Simulation summary

crystal; symmetry; system; functional; remark; result
dehydrated amorphous SiO2 surface exposing strained silicon atoms and bearing 1.4 free OH groups per square nanometer; -; O atom (bonded to H and C, and to Si of the surface) of intact adsorbed EtOH, adsorbed at an areal density of 0.69/nm²; PBEsol ΔSCF on r2SCAN+rVV10 geometries; "not checked against measurements; one small patch, and a learned potential made the glass; the surface is metastable, as it has a lower form"; core-level O 1s binding-energy shift (relative to O bonded to H and C in gaseous EtOH) 2.33 eV
OH-terminated amorphous Al2O3 (7.2 OH nm⁻²); -; O atom (bonded to H and C, and to Al of the surface) of intact adsorbed BuOH, adsorbed at an areal density of 0.90/nm²; HSE06 ΔSCF on r2SCAN+rVV10 geometries; "not checked against measurements; one small patch, and a learned potential made the glass; the surface is metastable, as it has a lower form"; core-level O 1s binding-energy shift (relative to O bonded to H and C in gaseous BuOH) 0.87 eV
non-crystalline In–Ga–Zn oxide with [In]:[Ga]:[Zn] = 4:1:1; -; "O atom (neighbours Ga at 1.85 Å (which has 4 O), In at 2.16 Å (6 O), In at 2.16 Å (5 O); 2.09 Å from the defect) at an O vacancy (charge +2; the missing O was bonded to 2 In and 1 Ga; nearest metals In at 2.1 Å, In at 2.2 Å, Ga at 2.2 Å, In at 3.2 Å and In at 3.9 Å)"; LAK ΔSCF on r2SCAN geometries; "not checked against measurements; a learned potential made the glass; without the cell's charged background, about 0.2 eV higher per unit of positive charge"; ΔBE(O 1s) relative to the O mean in the defect-free film 0.60 eV
4H-SiC(1-100)/SiO2 interface structure; -; "O atom (bonded to 2 Si at 1.63 to 1.64 Å with an angle of 125°; 3.0 Å from the defect's centre; 2.8 Å into the amorphous SiO2 from the interface) at a Si dangling bond (backed by three C) with added F (charge 0; 0.3 Å into the amorphous SiO2 from the interface) in a stack"; r2SCAN ΔSCF on HSE06 geometries; "atoms' shifts narrowly missed their lab check; one small model of the interface"; O 1s core-level shift relative to the same atom in the defect-free structure -0.07 eV
ZrHfO4; #7; vacancy-vacancy pair (V(O)–V(O)), polar orthorhombic phase, Hf and Zr in alternate (001) planes, charge +2, on the O site with 2 Hf at 2.04 to 2.13 Å and 1 Zr at 2.17 Å and the O site with 2 Hf at 2.12 to 2.24 Å and 2 Zr at 2.15 to 2.26 Å, atom: O with 2 Hf at 2.09 to 2.72 Å and 2 Zr at 2.12 to 2.30 Å, 2.3 Å from the defect; PBEsol ΔSCF on r2SCAN geometries; such values missed their lab check; "ΔEB(O 1s) relative to the same site in the perfect lattice 0.62 eV; O 1s BE shift referenced to the mean over O sites in the pristine host 0.40 eV"
amorphous In-Ga-Zn oxide (In:Ga:Zn = 4:2:3); -; "O atom (neighbours Ga at 1.81 Å (which has 4 O), Zn at 1.90 Å (4 O), Zn at 1.91 Å (4 O); 3.33 Å from the defect) at an O vacancy holding one H (charge +1; as H on metal; the missing O was bonded to 3 In and 1 Zn; nearest metals In at 1.9 Å, Zn at 2.0 Å, In at 2.5 Å, In at 3.1 Å and Zn at 3.5 Å)"; r2SCAN ΔSCF; "not checked against measurements; a learned potential made the glass; without the cell's charged background, about 0.2 eV higher per unit of positive charge"; ΔBE(O 1s) relative to the O mean in the defect-free film -0.08 eV
indium gallium oxide (amorphous, 1 In per 2 Ga); -; "O atom (of a hydroxyl; neighbours In at 2.09 Å (which has 5 O), In at 2.15 Å (6 O); H at 0.977 Å; 0.98 Å from the defect) at an O vacancy holding two H (charge +2; as one H on metal and a hydroxyl; the missing O was bonded to 1 In and 2 Ga; nearest metals Ga at 1.8 Å, In at 2.1 Å, Ga at 2.2 Å, In at 3.3 Å and Ga at 3.6 Å)"; r2SCAN ΔSCF; "a learned potential made the glass; the structure isn't a minimum in HSE06; without the cell's charged background, about 0.2 eV higher per unit of positive charge"; ΔBE(O 1s) relative to the O mean in the defect-free film 0.69 eV
Al2O3 on GaN(0001); -; "O atom (bonded to 4 Al at 1.86 to 2.07 Å; 2.8 Å from the defect's centre; 3.8 Å into the amorphous Al2O3 from the interface at the N face (000-1) of GaN) at interstitial H (charge -1; 5.0 Å into the amorphous Al2O3 from the interface at the N face (000-1) of GaN) in a stack"; HSE06 ΔSCF; "atoms' shifts narrowly missed their lab check; one small model of the interface; the glass has partly ordered"; O 1s core-level shift relative to the same atom in the defect-free structure -0.42 eV
ZnGaInO4; #10; W-O pair (W(In)–O(i)), Ga and Zn ordered in rows, charge +3, on the In site with 6 O at 2.17 to 2.23 Å and the O site with 1 Ga at 1.94 Å and 3 In at 2.21 to 2.23 Å, atom: O with 1 O at 1.44 Å and 1 W at 2.01 Å, part of the defect; HSE06 ΔSCF on r2SCAN geometries; such values missed their lab check; O 1s BE shift referenced to the mean over O sites in the pristine host 2.96 eV
gallium zinc oxide (amorphous, 1 Ga per 1 Zn); -; "O atom (neighbours Ga at 1.82 Å (which has 3 O), Ga at 1.89 Å (4 O), Zn at 1.93 Å (3 O); 2.92 Å from the defect) at an O vacancy (charge +2; the missing O was bonded to 2 Ga and 2 Zn; nearest metals Ga at 2.5 Å, Zn at 2.6 Å, Zn at 3.0 Å, Ga at 3.1 Å and Zn at 3.1 Å)"; r2SCAN ΔSCF; "not checked against measurements; a learned potential made the glass; without the cell's charged background, about 0.2 eV higher per unit of positive charge"; ΔBE(O 1s) relative to the O mean in the defect-free film 1.10 eV
monoclinic Ga2O3; -; Al-Ga pair (Al(Ga)–Ga(i)), charge +3, on the Ga site with 4 O at 1.84 to 1.87 Å, atom: O with 1 Al at 1.84 Å and 3 Ga at 1.85 to 2.16 Å, 1.7 Å from the defect; r2SCAN ΔSCF; such values missed their lab check; "ΔEB(O 1s) relative to the same site in the perfect lattice 1.69 eV; O 1s BE shift referenced to the mean over O sites in the pristine host 1.79 eV; O 1s initial-state CLS vs. the equivalent site in defect-free bulk 1.53 eV; ΔEB(O 1s) due to final-state effects (vs. the same site in the pristine host) 0.16 eV"
monoclinic ZrO2; #14; Mg-H pair (Mg(Zr)–H(i)), charge -1, atom: O with 3 Zr at 2.10 to 2.24 Å and 1 Mg at 2.14 Å, 2.1 Å from the defect; r2SCAN ΔSCF; such values missed their lab check; "ΔEB(O 1s) relative to the same site in the perfect lattice -0.56 eV; O 1s BE shift referenced to the mean over O sites in the pristine host -0.34 eV; O 1s initial-state CLS vs. the equivalent site in defect-free bulk -0.64 eV; ΔEB(O 1s) due to final-state effects (vs. the same site in the pristine host) 0.08 eV"
non-crystalline In–Ga–Zn oxide with [In]:[Ga]:[Zn] = 1:3:6; -; O atom (of those within 4 Å) whose 1s level changes most at interstitial H (charge -1); r2SCAN ΔSCF; "not checked against measurements; a learned potential made the glass; without the cell's charged background, about 0.2 eV higher per unit of positive charge; some sites include a lasting rearrangement of the glass; most sites probably have a lower form"; "ΔEB(O 1s) relative to the O average in the defect-free film (mean of 16 sites) -0.19 eV; O 1s core-level shift (CLS) from the mean O 1s BE of the defect-free film, minimum across 16 sites -0.89 eV; Eb(O 1s, highest of 16 sites) − Eb(O 1s, defect-free film mean) 0.77 eV; O 1s core-level binding energy shift relative to the O average in the defect-free film, averaged over the 3 sites bonded to 2 Ga and 1 Zn 0.06 eV; O 1s core-level binding energy shift relative to the O average in the defect-free film, averaged over the 5 sites bonded to 1 Ga and 2 Zn -0.45 eV; O 1s core-level binding energy shift relative to the O average in the defect-free film, averaged over the 3 sites bonded to 1 Ga and 3 Zn 0.15 eV"
indium zinc oxide (amorphous, 1 In per 1 Zn); -; "O atom (of a hydroxyl; neighbours In at 2.15 Å (which has 6 O), In at 2.23 Å (5 O), In at 2.43 Å (5 O); H at 0.976 Å; 0.98 Å from the defect) at interstitial H (charge -1; as a hydroxyl; nearest metals In at 2.6 Å, In at 2.6 Å, Zn at 2.7 Å, In at 2.7 Å and Zn at 2.7 Å)"; r2SCAN ΔSCF; "a learned potential made the glass; the structure isn't a minimum in HSE06; it may ionize in a larger cell; metals trap two of the electrons, and in HSE06 such forms are almost never as stable as charge +1; includes a lasting rearrangement of the glass; without the cell's charged background, about 0.2 eV higher per unit of positive charge"; ΔBE(O 1s) relative to the O mean in the defect-free film 1.69 eV
Si(100)-(2×1), with one OH and one H on each dimer, and every OH on the same side of the row; -; "O atom (in C4H8O; bonded to C, and to Si of the surface) of reacted butanal (inserted into a surface Si-Si bond), coverage 0.85 per nm²"; r2SCAN ΔSCF on r2SCAN+rVV10 geometries; "not checked against measurements; other products may be lower"; "core-level O 1s binding-energy shift (relative to O bonded to C in gaseous butanal) -2.13 eV; initial-state part of the O 1s shift (relative to O bonded to C in gaseous butanal) 0.36 eV; final-state (screening) part of the O 1s shift (relative to O bonded to C in gaseous butanal) -2.49 eV"
bare CoSi2(111) slab whose topmost trilayer is Si–Co–Si; -; "O atom (in OH; bonded to H, and to Si of the surface; accepting an H bond from O) of reacted H2O2 (split into OH (on Si) and OH (on Co and Si)), adsorbed at an areal density of 0.91/nm²"; r2SCAN ΔSCF on r2SCAN+rVV10 geometries; "not checked against measurements; other products may be lower"; "O 1s binding energy shift vs. O bound to H and O in gaseous H2O2, after adding the work function of the adsorbate-free surface -3.99 eV; initial-state part of the O 1s shift (relative to O bonded to H and O in gaseous H2O2, after adding the adsorbate-free surface's work function) -0.40 eV; final-state (screening) part of the O 1s shift (relative to O bonded to H and O in gaseous H2O2, after adding the adsorbate-free surface's work function) -3.59 eV"
bixbyite In2O3; Ia-3; Sn on In's site next to a vacancy of In, charge -2, on the In site with 6 O at 2.18 Å and the In site with 6 O at 2.13 to 2.23 Å, atom: O with 1 Sn at 2.01 Å and 2 In at 2.08 to 2.19 Å, 2.0 Å from the defect; PBEsol ΔSCF on r2SCAN geometries; such values missed their lab check; O 1s binding energy shift with respect to the pristine bulk -0.94 eV
non-crystalline In–Ga–Zn oxide with [In]:[Ga]:[Zn] = 2:1:2; -; "O atom (of those within 4 Å) whose 1s level changes most at an O vacancy holding one H (charge -1; with two electrons trapped on metals)"; LAK ΔSCF on r2SCAN geometries; "not checked against measurements; a learned potential made the glass; without the cell's charged background, about 0.2 eV higher per unit of positive charge; most sites may ionize in a larger cell; some sites aren't minima in HSE06; some sites include a lasting rearrangement of the glass; most sites are probably less stable than at charge +1"; "ΔEB(O 1s) relative to the O average in the defect-free film (mean of 10 sites) -0.21 eV; O 1s core-level shift (CLS) from the mean O 1s BE of the defect-free film, minimum across 10 sites -0.94 eV; Eb(O 1s, highest of 10 sites) − Eb(O 1s, defect-free film mean) 0.61 eV"
(2×2)-O_fcc/Ir(111) at θ_O = 0.25; -; "O atom (in CO; bonded to C) of reacted CoCp(CO)2 (split into C6H5CoO (on Ir) and CO (on Ir)), adsorbed at an areal density of 0.98/nm²"; RPBE ΔSCF on r2SCAN+rVV10 geometries; "not checked against measurements; other products may be lower"; core-level O 1s binding-energy shift (relative to O bonded to C in gaseous CoCp(CO)2, after adding the adsorbate-free surface's work function) -1.20 eV
amorphous Al2O3 film on amorphous In3GaZn2O8; -; "O atom (bonded to 3 Al at 1.79 to 1.82 Å; 2.4 Å from the defect's centre; 5.0 Å into the amorphous Al2O3 from the interface) at an O vacancy (charge +2; 4.2 Å into the amorphous Al2O3 from the interface) in a stack"; PBEsol ΔSCF on HSE06 geometries; "atoms' shifts narrowly missed their lab check; one small model of the interface; includes a wider rearrangement of the stack"; "O 1s core-level shift relative to the same atom in the defect-free structure 0.78 eV; ΔEB^initial(O 1s) vs. the same atom without the defect 0.98 eV; ΔEB^final(O 1s), screening term only, vs. the same atom without the defect -0.20 eV"
SiO2 on (110) silicon; -; "O atom (bonded to 1 H at 1.00 Å and 2 Si at 1.74 Å; bonded to the added H; 2.6 Å into the amorphous SiO2 from the interface) at interstitial H (charge +1; 3.0 Å into the amorphous SiO2 from the interface) in a stack"; PBEsol ΔSCF on HSE06 geometries; "atoms' shifts narrowly missed their lab check; one small model of the interface"; "O 1s core-level shift relative to the same atom in the defect-free structure 3.37 eV; ΔEB^initial(O 1s) vs. the same atom without the defect 3.25 eV; ΔEB^final(O 1s), screening term only, vs. the same atom without the defect 0.12 eV"
clean (0001) surface of β-Si3N4; -; "O atom (in O2; bonded to O, and to Si of the surface) of reacted O3 (split into O (on Si) and O2 (on N and Si)), adsorbed at an areal density of 0.67/nm²"; HSE06 ΔSCF on r2SCAN+rVV10 geometries; "not checked against measurements; the surface is metastable, as it has a lower form; other products may be lower; less sure, as electrons probably drifted into a level that the hole pulls down"; core-level O 1s binding-energy shift (relative to O bonded to 2 O in gaseous O3) -10.97 eV
gallium zinc oxide (amorphous, 2 Ga per 1 Zn); -; "O atom (of a hydroxyl; neighbours Zn at 1.95 Å (which has 4 O), Zn at 2.04 Å (2 O), Zn at 2.08 Å (5 O); H at 0.995 Å; 0.99 Å from the defect) at interstitial H (charge -1; as a hydroxyl; nearest metals Zn at 2.4 Å, Zn at 2.5 Å, Zn at 2.6 Å, Zn at 2.8 Å and Ga at 2.8 Å)"; HSE06 ΔSCF on r2SCAN geometries; "a learned potential made the glass; metals trap two of the electrons, and in HSE06 such forms are almost never as stable as charge +1; includes a lasting rearrangement of the glass; without the cell's charged background, about 0.2 eV higher per unit of positive charge"; ΔBE(O 1s) relative to the O mean in the defect-free film 0.65 eV
fully oxygen-covered TiN(111), with the O adatoms extending the N sublattice and a third of them carrying H; -; "O atom (bonded to Mo, and to Ti of the surface; accepting an H bond from O) of intact adsorbed MoOCl4, adsorbed at an areal density of 1.08/nm²"; PBEsol ΔSCF on r2SCAN+rVV10 geometries; "not checked against measurements; an idealized termination; a bond of the surface opens"; BE(O 1s) + Φ(adsorbate-free surface) − BE(O 1s, O bonded to Mo in MoOCl4 gas) -5.14 eV